DFT results

| Compound | Case | Functional | Remark | Result |
|---|---|---|---|---|
| N2H4* → 2 NH2* on C2H5-precovered Ru(10-15) (5.9 C2H5/nm²) | simulation cell of 1.35 nm² in the surface plane | harmonic transition-state theory on optB88-vdW//rev-vdW-DF2 | the same calculation in rev-vdW-DF2 missed its lab check on clean surfaces' barriers; the layer has a lower arrangement that the search missed; the layer rearranges into a higher form than its reference, and a lower one may exist; the search may have missed a lower arrangement of the layer | lg(k_fwd/s⁻¹) at 200 °C 8.3; lg(k_fwd/s⁻¹) at 300 °C 9.1; lg(k_fwd/s⁻¹) at 400 °C 9.6; log10 of the reverse reaction rate per site in s⁻¹ at unit coverages and 300 °C -9.5 |
| the reaction OOH* → O2* + H* on Pt(111) | - | harmonic transition-state theory on rev-vdW-DF2 | this method missed its lab check on barriers | lg(k_fwd/s⁻¹) at 200 °C 8.5; lg(k_fwd/s⁻¹) at 300 °C 9.2; lg(k_fwd/s⁻¹) at 400 °C 9.6; log10 of the reverse reaction rate per site in s⁻¹ at unit coverages and 300 °C 8.3 |
| the reaction (CH3)2NNH2* → CH3N(CH2)NH2* + H* on Ir(111) precovered with 1.9 (EtCp) per nm² | 1.61 nm² cell | harmonic transition-state theory on rev-vdW-DF2 | this method missed its lab check on clean surfaces' barriers; may be too fast, as any rise to the separated fragments isn't counted | lg(k_fwd/s⁻¹) at 200 °C 6.2; lg(k_fwd/s⁻¹) at 300 °C 7.3; lg(k_fwd/s⁻¹) at 400 °C 8.1 |
| MoOF4* → MoOF3* + F* on Mo(110) precovered with 23.2 B/nm² | simulation cell of 1.12 nm² in the surface plane | harmonic transition-state theory on rev-vdW-DF2 | this method missed its lab check on clean surfaces' barriers; DFT didn't follow the whole path; may be too fast, as any rise to the separated fragments isn't counted | lg(k_fwd/s⁻¹) at 200 °C 10.7; lg(k_fwd/s⁻¹) at 300 °C 11.0; lg(k_fwd/s⁻¹) at 400 °C 11.2; log10 of the reaction probability per incident gas molecule at 300 °C -0.7 |
| Si3H8_ad + Br_ad → SiH3SiH2SiH2_ad + HBr_ad on HfSi(210) (Si-terminated, b < c < a) | - | harmonic transition-state theory on RPBE//rev-vdW-DF2 | an adsorbate has partly split; close to its periodic image, so may depend on the cell's size; a much lower path may exist; the path's real top is probably higher; only an estimate, as no saddle converged | log10 of the forward rate constant in s⁻¹ at 200 °C, per site at unit coverages -13.6; log10 of the forward rate constant in s⁻¹ at 300 °C, per site at unit coverages -8.6; log10 of the forward rate constant in s⁻¹ at 400 °C, per site at unit coverages -5.1; log10 of the reverse reaction rate per site in s⁻¹ at unit coverages and 300 °C 1.1 |
| the reaction Al(CH3)2Cl* → Al(CH3)Cl* + CH3* on Al/Ir-terminated IrAl(110) precovered with 9.8 F per nm² | 1.02 nm² cell | harmonic transition-state theory on RPBE//rev-vdW-DF2 | the surface itself rearranges; the layer rearranges into a higher form than its reference, and a lower one may exist; an adsorbed state may be short-lived; it may split as it lands; the layer has a lower arrangement that the search missed; the barrier may be too high, as the path starts above the reactants' lowest state; the saddle has no imaginary mode on a rigid slab; the search may have missed a lower arrangement of the layer; may include a further rebuilding of the surface; an earlier saddle may be higher; may be too fast, as any rise to the separated fragments isn't counted; further bonds break past the saddle | lg(k_fwd/s⁻¹) at 200 °C 8.0; lg(k_fwd/s⁻¹) at 300 °C 8.9; lg(k_fwd/s⁻¹) at 400 °C 9.5 |
| SiCl4* → SiCl3* + Cl* on TaSi2(10-12), Si-terminated, 6.5 CH3O nm⁻² precoverage | simulation cell of 1.53 nm² in the surface plane | harmonic transition-state theory on r²SCAN+rVV10//rev-vdW-DF2 | the same calculation in rev-vdW-DF2 missed its lab check on clean surfaces' barriers; the barrier may be too high, as the path starts above the reactants' lowest state; the surface itself rearranges; the layer rearranges into a higher form than its reference, and a lower one may exist; the barrier may be too low, as DFT didn't follow the whole path; may be too fast, as any rise to the separated fragments isn't counted | lg(k_fwd/s⁻¹) at 200 °C -2.5; lg(k_fwd/s⁻¹) at 300 °C 0.2; lg(k_fwd/s⁻¹) at 400 °C 2.2; log10 of the unblocked reaction probability per gas-surface encounter at 300 °C (no blocking by the layer) -13.0 |
| reaction RuCl2(CO)3* → RuCl2(CO)2* + CO* on Ru/Si-terminated CsCl-type RuSi(110) precovered with 16.5 Ru per nm² | simulation cell of 0.97 nm² in the surface plane | harmonic transition-state theory on r²SCAN+rVV10//rev-vdW-DF2 | the same calculation in rev-vdW-DF2 missed its lab check on clean surfaces' barriers; the program warned about an electronic state; an adsorbed state may be short-lived; it may split as it lands; the surface itself rearranges; may be too fast, as any rise to the separated fragments isn't counted | lg(k_fwd/s⁻¹) at 200 °C 9.0; lg(k_fwd/s⁻¹) at 300 °C 9.6; lg(k_fwd/s⁻¹) at 400 °C 10.1 |
| formation of Al(N(CH3)2)3Cl* and RuCl3* from Al(N(CH3)2)3* and RuCl4* on the Al/Ru termination of RuAl(110) | - | harmonic transition-state theory on r²SCAN+rVV10//rev-vdW-DF2 | the same calculation in rev-vdW-DF2 missed its lab check on barriers; the slab's lower magnetic state isn't used; further bonds break past the saddle | log10 of the forward rate constant in s⁻¹ at 200 °C, per site at unit coverages 0.5; log10 of the forward rate constant in s⁻¹ at 300 °C, per site at unit coverages 2.9; log10 of the forward rate constant in s⁻¹ at 400 °C, per site at unit coverages 4.5; log10 of the reverse reaction rate per site in s⁻¹ at unit coverages and 300 °C 8.5 |
| CH3CHCH2N(CH3)CH3(ads) → CH3CHCHN(CH3)CH3(ads) + H(ads) on Al-terminated Ni2Al3(10-11) | - | harmonic transition-state theory on optB88-vdW//rev-vdW-DF2 | the same calculation in rev-vdW-DF2 missed its lab check on barriers | lg(k_fwd/s⁻¹) at 200 °C 1.5; lg(k_fwd/s⁻¹) at 300 °C 3.8; lg(k_fwd/s⁻¹) at 400 °C 5.5; log10 of the reverse reaction rate per site in s⁻¹ at unit coverages and 300 °C 1.2 |
| reaction Ni(tmeda)(C2H5)Cl* → Ni(tmeda)Cl* + C2H5* on Ni(111) | tmeda: tetramethylethylenediamine | harmonic transition-state theory on r²SCAN+rVV10//rev-vdW-DF2 | the same calculation in rev-vdW-DF2 missed its lab check on barriers; the barrier may be too low, as DFT didn't follow the whole path | lg(k_fwd/s⁻¹) at 200 °C 12.2; lg(k_fwd/s⁻¹) at 300 °C 12.2; lg(k_fwd/s⁻¹) at 400 °C 12.3; log10 of the reverse reaction rate per site in s⁻¹ at unit coverages and 300 °C 4.7 |
| dissociation of adsorbed MoBr3 into adsorbed MoBr2 and Br on Mo/Si-terminated tetragonal MoSi2(110) | - | harmonic transition-state theory on r²SCAN+rVV10//rev-vdW-DF2 | the same calculation in rev-vdW-DF2 missed its lab check on barriers; no saddle, and the path may rise further | lg(k_fwd/s⁻¹) at 200 °C 12.2; lg(k_fwd/s⁻¹) at 300 °C 12.5; lg(k_fwd/s⁻¹) at 400 °C 12.7; log10 of the reverse reaction rate per site in s⁻¹ at unit coverages and 300 °C 13.1 |
| reaction Rh(hfac)(CO)2* → Rh(hfac)(CO)* + CO* on Rh(111) precovered with 5.7 NH per nm² | 1.57 nm² cell, hfac: hexafluoroacetylacetonate | harmonic transition-state theory on RPBE//rev-vdW-DF2 | may be too fast, as any rise to the separated fragments isn't counted | lg(k_fwd/s⁻¹) at 200 °C 10.7; lg(k_fwd/s⁻¹) at 300 °C 11.1; lg(k_fwd/s⁻¹) at 400 °C 11.4; log10 of the unblocked reaction probability per gas-surface encounter at 300 °C (no blocking by the layer) -4.2 |
| the reaction TaCp2(NH)* → TaCp2N* + H* on N-terminated ε-TaN(10-11) | - | harmonic transition-state theory on r²SCAN+rVV10//rev-vdW-DF2 | the same calculation in rev-vdW-DF2 missed its lab check on barriers | lg(k_fwd/s⁻¹) at 200 °C -1.3; lg(k_fwd/s⁻¹) at 300 °C 1.3; lg(k_fwd/s⁻¹) at 400 °C 3.1 |
| the reaction Hf(NH)F* → HfNF* + H* on Hf/N-terminated HfN(100) | - | harmonic transition-state theory on RPBE//rev-vdW-DF2 | the barrier may be too low, as DFT didn't follow the whole path | lg(k_fwd/s⁻¹) at 200 °C 1.1; lg(k_fwd/s⁻¹) at 300 °C 3.1; lg(k_fwd/s⁻¹) at 400 °C 4.6; log10 of the reverse reaction rate per site in s⁻¹ at unit coverages and 300 °C 4.9 |
| reaction TiCp2* → Ti(Cp)* + (Cp)* on Si/Ti-terminated Ti5Si3(0001) | - | harmonic transition-state theory on optB88-vdW//rev-vdW-DF2 | the same calculation in rev-vdW-DF2 missed its lab check on barriers; the program warned about an electronic state | lg(k_fwd/s⁻¹) at 200 °C 5.4; lg(k_fwd/s⁻¹) at 300 °C 6.8; lg(k_fwd/s⁻¹) at 400 °C 7.8; log10 of the reverse reaction rate per site in s⁻¹ at unit coverages and 300 °C 5.3 |
| SiH3CH3* → SiH2CH3* + H* on Br-precovered, Si-terminated tetragonal WSi2(112) (6.4 Br/nm²) | simulation cell of 1.24 nm² in the surface plane | harmonic transition-state theory on r²SCAN+rVV10//rev-vdW-DF2 | the same calculation in rev-vdW-DF2 missed its lab check on clean surfaces' barriers; the surface itself rearranges; the layer has a lower arrangement that the search missed | lg(k_fwd/s⁻¹) at 200 °C 2.5; lg(k_fwd/s⁻¹) at 300 °C 3.8; lg(k_fwd/s⁻¹) at 400 °C 4.7 |
| the reaction AlCl3* → AlCl2* + Cl* on Al/Cu-terminated θ-CuAl2(101) | - | harmonic transition-state theory on r²SCAN+rVV10//rev-vdW-DF2 | the same calculation in rev-vdW-DF2 missed its lab check on barriers | lg(k_fwd/s⁻¹) at 200 °C 12.3; lg(k_fwd/s⁻¹) at 300 °C 12.4; lg(k_fwd/s⁻¹) at 400 °C 12.4; log10 of the reverse reaction rate per site in s⁻¹ at unit coverages and 300 °C 12.2; log10 of the reaction probability per incident gas molecule at 300 °C 0.0 |
| chlorine loss from adsorbed SiClI2 (SiClI2* → SiI2* + Cl*) on the Ni/Si-terminated NiSi(010) slab with bulk axes b < a < c | - | harmonic transition-state theory on RPBE//rev-vdW-DF2 | - | lg(k_fwd/s⁻¹) at 200 °C 8.7; lg(k_fwd/s⁻¹) at 300 °C 9.4; lg(k_fwd/s⁻¹) at 400 °C 9.9; log10 of the reverse reaction rate per site in s⁻¹ at unit coverages and 300 °C 2.8 |
| reaction Co(EtCp)2* → Co(cyclo[C(CHCH3)CHCHCHCH])(EtCp)* + H* on Si-terminated CoSi2(111) precovered with 5.4 Cl per nm² | simulation cell of 1.49 nm² in the surface plane | harmonic transition-state theory on rev-vdW-DF2 | this method missed its lab check on clean surfaces' barriers; includes a transfer of charge that depends on the cell, and is probably overstated; may be too fast, as any rise to the separated fragments isn't counted | lg(k_fwd/s⁻¹) at 200 °C 1.2; lg(k_fwd/s⁻¹) at 300 °C 3.3; lg(k_fwd/s⁻¹) at 400 °C 4.7 |
| reaction Al(acac)Cl2* → AlCl2* + acac* on Al/Cu-terminated η2-CuAl(001) (axes b < c < a) | acac: acetylacetonate | harmonic transition-state theory on RPBE//rev-vdW-DF2 | the saddle has no imaginary mode on a rigid slab; the barrier may be too low, as DFT didn't follow the whole path | lg(k_fwd/s⁻¹) at 200 °C -1.2; lg(k_fwd/s⁻¹) at 300 °C 1.4; lg(k_fwd/s⁻¹) at 400 °C 3.2; log10 of the reverse reaction rate per site in s⁻¹ at unit coverages and 300 °C 2.9; log10 of the reaction probability per incident gas molecule at 300 °C -14.1 |
| N(CH3)2* → CH3NCH2* + H* on C-precovered, Al-terminated Al3Ti(110) (11.4 C/nm²) | simulation cell of 1.4 nm² in the surface plane | harmonic transition-state theory on rev-vdW-DF2 | this method missed its lab check on clean surfaces' barriers; the surface itself rearranges; an adsorbed state may be short-lived; the barrier may be too high, as the path starts above the reactants' lowest state; may include a further rebuilding of the surface | lg(k_fwd/s⁻¹) at 200 °C 1.6; lg(k_fwd/s⁻¹) at 300 °C 3.7; lg(k_fwd/s⁻¹) at 400 °C 5.1 |
| the reaction NbBr5* + H* → NbBr4* + HBr* on Si-terminated NbSi2(10-12) precovered with 9.8 H per nm² | 1.53 nm² cell | harmonic transition-state theory on RPBE//rev-vdW-DF2 | the surface itself rearranges; the layer rearranges into a higher form than its reference, and a lower one may exist; it may split as it lands; the barrier may be too high, as the path starts above the reactants' lowest state; the saddle has no imaginary mode on a rigid slab; may be too fast, as any rise to the separated fragments isn't counted | log10 of the forward rate constant in s⁻¹ at 200 °C, per site at unit coverages -2.6; log10 of the forward rate constant in s⁻¹ at 300 °C, per site at unit coverages 0.4; log10 of the forward rate constant in s⁻¹ at 400 °C, per site at unit coverages 2.5 |
| the reaction SiH3SiH2* → SiH3* + SiH2* on Si-terminated Mo5Si3(110) | - | harmonic transition-state theory on r²SCAN+rVV10//rev-vdW-DF2 | the same calculation in rev-vdW-DF2 missed its lab check on barriers | lg(k_fwd/s⁻¹) at 200 °C 8.9; lg(k_fwd/s⁻¹) at 300 °C 9.5; lg(k_fwd/s⁻¹) at 400 °C 10.0 |
| SiH2Cl2* → SiH2Cl* + Cl* on Mo3Si(110), Si-terminated, 3.0 CO nm⁻² precoverage | simulation cell of 1.35 nm² in the surface plane | harmonic transition-state theory on r²SCAN+rVV10//rev-vdW-DF2 | the same calculation in rev-vdW-DF2 missed its lab check on clean surfaces' barriers; an adsorbed state may be short-lived; it may split as it lands | lg(k_fwd/s⁻¹) at 200 °C 9.3; lg(k_fwd/s⁻¹) at 300 °C 9.9; lg(k_fwd/s⁻¹) at 400 °C 10.3 |
| dissociation of adsorbed SiH3CH3 into adsorbed SiH2CH3 and adsorbed H on the Si-terminated (011) surface of PtSi (b < a < c setting) precovered with 5.1 F per nm² | simulation cell of 1.58 nm² in the surface plane | harmonic transition-state theory on RPBE//rev-vdW-DF2 | it may split as it lands; the reactant is unbound in this method, so this means little | lg(k_fwd/s⁻¹) at 200 °C 6.8; lg(k_fwd/s⁻¹) at 300 °C 7.8; lg(k_fwd/s⁻¹) at 400 °C 8.4 |
| the reaction Co(acac)2* → Co(acac)* + acac* on Co/Si-terminated CoSi(100) precovered with 10.2 H per nm² | 1.56 nm² cell, acac: acetylacetonate | harmonic transition-state theory on rev-vdW-DF2 | this method missed its lab check on clean surfaces' barriers; DFT didn't follow the whole path; may be too fast, as any rise to the separated fragments isn't counted | lg(k_fwd/s⁻¹) at 200 °C -1.7; lg(k_fwd/s⁻¹) at 300 °C 1.2; lg(k_fwd/s⁻¹) at 400 °C 3.2; log10 of the unblocked reaction probability per gas-surface encounter at 300 °C (no blocking by the layer) -5.0 |
| reaction Ti(N(CH3)2)2(NH)Cl2* + H* → Ti(N(CH3)2)2(NH)Cl* + HCl* on N/Ti-terminated TiN(100) | - | harmonic transition-state theory on r²SCAN+rVV10//rev-vdW-DF2 | the same calculation in rev-vdW-DF2 missed its lab check on barriers; the path's real top is probably higher; only an estimate, as no saddle converged; a reactant or product has no intact minimum | log10 of the forward rate constant in s⁻¹ at 200 °C, per site at unit coverages -12.3; log10 of the forward rate constant in s⁻¹ at 300 °C, per site at unit coverages -7.7; log10 of the forward rate constant in s⁻¹ at 400 °C, per site at unit coverages -4.5 |
| surface step AlH2* + NiCl2* → AlH2Cl* + NiCl* on the aluminum-terminated (100) face of NiAl | - | harmonic transition-state theory on optB88-vdW//rev-vdW-DF2 | the same calculation in rev-vdW-DF2 missed its lab check on barriers | log10 of the forward rate constant in s⁻¹ at 200 °C, per site at unit coverages 7.2; log10 of the forward rate constant in s⁻¹ at 300 °C, per site at unit coverages 8.0; log10 of the forward rate constant in s⁻¹ at 400 °C, per site at unit coverages 8.6 |